DFT results

B_Si close to the Si3N4–Si(001) interface, in the silicon, 9.3 Å away from interface 1 | DFT (r2SCAN) (remark: one site in one model; shallow levels aren't counted) | Fermi-level-independent charge state within the band gap of Si -1 e